Calculated properties

formula & space group & case & functional & remark & result \\
\hline
LiUN2 & I41/amd & - & HISS & - & maximum local spin moment 0.895 μB \\
CdZn2S3 & P63mc & Mg on the Zn site (Mg_Zn) (site 2 of 2), 1 in every 16 substituted & HSE & doubtful: it includes the strain energy of another functional's geometry & energy of substitution -1.24 eV \\
Zr2TiV3N8 & Cm & - & PET-OMat-S (machine-learned potential) & doubtful: the cell and its end members may not have kept one structure & alloy formation enthalpy from the Cmcm parent compounds ZrTi2N4 and ZrV2N4 -2.678 meV per atom \\
CrNiP & Pnma & (010) surface plane, d_slab = 3.5 Å & GGA-PBEsol & not the ground state & net magnetic moment μ 1.00 μ_B/atom \\
Au8AgIn2 & Immm & - & WC & - & DOS within ~0.4 eV of EF 0.320 states/eV per atom \\
Al5PNAsSb2 & Cm & - & SevenNet-0 (machine-learned potential) & - & volume per atom 21.6 Å³ per atom \\
Sc2SiTe & R-3m & - & r2SCAN+SOC & - & DOS within ~0.2 eV of EF 0.155 states/eV per atom; average electron speed at the Fermi level 5.681 10⁵ m/s \\
HfZr2STe5 & Cm & two-dimensional structure, layer count 2 & r2SCAN+rVV10 & doubtful & electron work function 5.01 eV \\
Fe3Co4Pd3 & P3m1 & Cu on the Pd site (Cu_Pd) (site 3 of 3), 11.1% Cu-doped & GGA-PBEsol & - & lattice parameter a 2.590 Å; c 20.88 Å; ⟨dNN⟩ (dopant site, 12-fold coordination) 2.598 Å; relative change in mean atomic volume -1.042 % \\
Y6SiSe3S2 & C2/m & - & DFT-LDA & - & DOS within ~0.4 eV of EF 0.385 states/eV per atom \\
Cs2BiF6 & Fm-3m & - & r²SCAN & - & lattice parameter a 9.315 Å; mass per unit volume 4.839 g/cm^3; mean NN distance 2.390 Å; smallest interatomic separation 2.130 Å \\
Nb3As2P & Imm2 & (010) surface plane, d_slab = 5.1 Å & MACE-MPA-0 (machine-learned potential) & - & E_surf 2.29 J/m2 \\
Zr3PdAu2Zn3 & P-62m & (10-10) surface plane, d_slab = 6.4 Å & r²SCAN & - & electron work function 4.09 eV \\
Fe3Co4 & I4/mmm & (001) surface plane, d_slab = 9.8 Å & r²SCAN & - & electron work function 4.05 eV \\
Ba2PtPd3Ga4 & C222 & Si substituting for Ga (site 2 of 3), 1 in 12 & PET-OMat-S (machine-learned potential) & - & energy of substitution 0.21 eV \\
Sr2InAuN2 & P4mm & - & r²SCAN & - & volume per atom 19.4 Å³ per atom \\